{"formula": "Ti2Cr4Ge3C3", "sg": "C2/c, No. 15", "xc": "DFT (r2SCAN)", "mean Bader effective charge QB of Ti [e]": 1.57, "mean Bader effective charge QB of Cr [e]": 1.05, "mean Bader effective charge QB of Ge [e]": -0.75, "mean Bader effective charge QB of C [e]": -1.69}
{"formula": "YScNi2Ga2", "sg": "P-3m1, No. 164", "xc": "DFT (r2SCAN)", "mean Bader effective charge QB of Y [e]": 1.71, "mean Bader effective charge QB of Sc [e]": 1.52, "mean Bader effective charge QB of Ni [e]": -0.98, "mean Bader effective charge QB of Ga [e]": -0.64}
{"formula": "Nb2VSn", "sg": "P42/mmc, No. 131", "xc": "DFT (r2SCAN)", "mean Bader effective charge QB of Nb [e]": 0.31, "mean Bader effective charge QB of V [e]": 0.44, "mean Bader effective charge QB of Sn [e]": -1.07}
{"formula": "Sc5Zr3", "sg": "Pmm2", "xc": "DFT (r2SCAN)", "mean Bader effective charge QB of Sc [e]": 0.57, "mean Bader effective charge QB of Zr [e]": -0.79}
{"formula": "Zn2SnTa2O8", "sg": "C2/c, No. 15", "xc": "DFT (r2SCAN)", "mean Bader effective charge QB of Zn [e]": 1.35, "mean Bader effective charge QB of Sn [e]": 1.57, "mean Bader effective charge QB of Ta [e]": 2.97, "mean Bader effective charge QB of O [e]": -1.28}
{"formula": "3R-copper aluminum oxide", "xc": "DFT (r2SCAN)", "mean Bader effective charge QB of Cu [e]": 0.57, "mean Bader effective charge QB of Al [e]": 2.59, "mean Bader effective charge QB of O [e]": -1.58}
{"formula": "VBrCl", "sg": "P3m1, No. 156", "xc": "r2SCAN+U+rVV10", "mean Bader effective charge QB of V [e]": 1.39, "mean Bader effective charge QB of Br [e]": -0.65, "mean Bader effective charge QB of Cl [e]": -0.73}
{"formula": "Ta3Se2", "sg": "Aem2, No. 39", "xc": "r2SCAN+rVV10", "mean Bader effective charge QB of Ta [e]": 0.63, "mean Bader effective charge QB of Se [e]": -0.94}
{"formula": "C22H18", "sg": "P-1, No. 2", "xc": "r2SCAN+rVV10", "mean Bader effective charge QB of C [e]": -0.04, "mean Bader effective charge QB of H [e]": 0.05}
{"formula": "clinopyroxene LiFeSi2O6", "sg": "C2/c, No. 15", "xc": "r2SCAN+U", "mean Bader effective charge QB of Li [e]": 0.92, "mean Bader effective charge QB of Fe [e]": 2.00, "mean Bader effective charge QB of Si [e]": 3.34, "mean Bader effective charge QB of O [e]": -1.60}
{"formula": "La3Co2", "sg": "R-3c, No. 167", "xc": "DFT (r2SCAN)", "mean Bader effective charge QB of La [e]": 0.89, "mean Bader effective charge QB of Co [e]": -1.34}
{"formula": "Hf4InAsN2", "sg": "P-6m2", "xc": "DFT (r2SCAN)", "mean Bader effective charge QB of Hf [e]": 1.63, "mean Bader effective charge QB of In [e]": -0.96, "mean Bader effective charge QB of As [e]": -1.51, "mean Bader effective charge QB of N [e]": -2.02}
{"formula": "Sr2Rh3CuZn4", "sg": "P-4m2, No. 115", "xc": "DFT (r2SCAN)", "mean Bader effective charge QB of Sr [e]": 1.38, "mean Bader effective charge QB of Rh [e]": -0.94, "mean Bader effective charge QB of Cu [e]": -0.19, "mean Bader effective charge QB of Zn [e]": 0.06}
{"formula": "SrNi3", "sg": "R-3m", "xc": "DFT (r2SCAN)", "mean Bader effective charge QB of Sr [e]": 1.33, "mean Bader effective charge QB of Ni [e]": -0.44}
{"formula": "BaHg6", "sg": "Pnma", "xc": "DFT (r2SCAN)", "mean Bader effective charge QB of Ba [e]": 1.37, "mean Bader effective charge QB of Hg [e]": -0.23}
{"formula": "Sr4P3", "sg": "I-43d, No. 220", "xc": "r2SCAN+rVV10", "mean Bader effective charge QB of Sr [e]": 1.39, "mean Bader effective charge QB of P [e]": -1.85}
{"formula": "UCoH6", "sg": "R-3m, No. 166", "xc": "DFT (r2SCAN)", "mean Bader effective charge QB of U [e]": 2.04, "mean Bader effective charge QB of Co [e]": 0.33, "mean Bader effective charge QB of H [e]": -0.39}
{"formula": "KBaRhO3", "sg": "C2/m", "xc": "DFT (r2SCAN)", "mean Bader effective charge QB of K [e]": 0.83, "mean Bader effective charge QB of Ba [e]": 1.54, "mean Bader effective charge QB of Rh [e]": 1.09, "mean Bader effective charge QB of O [e]": -1.15}
{"formula": "CsSb(SO4)2", "sg": "P212121", "xc": "DFT (r2SCAN)", "mean Bader effective charge QB of Cs [e]": 0.94, "mean Bader effective charge QB of Sb [e]": 2.14, "mean Bader effective charge QB of S [e]": 4.04, "mean Bader effective charge QB of O [e]": -1.39}
{"formula": "SrGdAuTe3", "sg": "Cmcm, No. 63", "xc": "r2SCAN+rVV10", "mean Bader effective charge QB of Sr [e]": 1.50, "mean Bader effective charge QB of Gd [e]": 1.75, "mean Bader effective charge QB of Au [e]": -0.46, "mean Bader effective charge QB of Te [e]": -0.93}
{"formula": "Li6NBr3", "sg": "Ibca, No. 73", "xc": "DFT (r2SCAN)", "mean Bader effective charge QB of Li [e]": 0.88, "mean Bader effective charge QB of N [e]": -2.48, "mean Bader effective charge QB of Br [e]": -0.94}
{"formula": "ScInF6", "sg": "R-3", "xc": "DFT (r2SCAN)", "mean Bader effective charge QB of Sc [e]": 2.28, "mean Bader effective charge QB of In [e]": 2.26, "mean Bader effective charge QB of F [e]": -0.76}
{"formula": "luzonite Ga3AlAs4", "xc": "DFT (r2SCAN)", "mean Bader effective charge QB of Ga [e]": 0.77, "mean Bader effective charge QB of Al [e]": 2.08, "mean Bader effective charge QB of As [e]": -1.10}
{"formula": "PbSiH2F8", "sg": "C2/m, No. 12", "xc": "r2SCAN+rVV10", "mean Bader effective charge QB of Pb [e]": 1.69, "mean Bader effective charge QB of Si [e]": 3.41, "mean Bader effective charge QB of H [e]": 0.75, "mean Bader effective charge QB of F [e]": -0.83}
{"formula": "Li8Nb2O9", "sg": "P-1, No. 2", "xc": "DFT (r2SCAN)", "mean Bader effective charge QB of Li [e]": 0.90, "mean Bader effective charge QB of Nb [e]": 2.82, "mean Bader effective charge QB of O [e]": -1.42}
{"formula": "strontium metatantalate", "sg": "P4/mmm, No. 123", "xc": "DFT (r2SCAN)", "mean Bader effective charge QB of Sr [e]": 1.64, "mean Bader effective charge QB of Ta [e]": 3.07, "mean Bader effective charge QB of O [e]": -1.30}
{"formula": "Ti2Mo2C3", "sg": "C2/m", "xc": "DFT (r2SCAN)", "mean Bader effective charge QB of Ti [e]": 1.49, "mean Bader effective charge QB of Mo [e]": 1.10, "mean Bader effective charge QB of C [e]": -1.72}
{"formula": "BaYPd2Al4", "sg": "Amm2, No. 38", "xc": "DFT (r2SCAN)", "mean Bader effective charge QB of Ba [e]": 1.11, "mean Bader effective charge QB of Y [e]": 1.64, "mean Bader effective charge QB of Pd [e]": -3.07, "mean Bader effective charge QB of Al [e]": 0.85}
{"formula": "Fr3Ca2H7", "sg": "I4/mmm, No. 139", "xc": "DFT (r2SCAN)", "mean Bader effective charge QB of Fr [e]": 0.76, "mean Bader effective charge QB of Ca [e]": 1.51, "mean Bader effective charge QB of H [e]": -0.76}
{"formula": "C3H5F6FeN4O3P", "sg": "P-1, No. 2", "xc": "r2SCAN+rVV10", "mean Bader effective charge QB of F [e]": -0.83}
{"formula": "C10H24Cl4CuN4S2", "sg": "P-1, No. 2", "xc": "r2SCAN+rVV10", "mean Bader effective charge QB of N [e]": -1.30, "mean Bader effective charge QB of H [e]": 0.18, "mean Bader effective charge QB of Cu [e]": 0.98, "mean Bader effective charge QB of C [e]": 0.22, "mean Bader effective charge QB of S [e]": 0.20, "mean Bader effective charge QB of Cl [e]": -0.65}
{"formula": "MnTi(PO4)2", "sg": "P21/m, No. 11", "xc": "r2SCAN+U", "mean Bader effective charge QB of Mn [e]": 1.63, "mean Bader effective charge QB of Ti [e]": 2.44, "mean Bader effective charge QB of P [e]": 3.88, "mean Bader effective charge QB of O [e]": -1.48}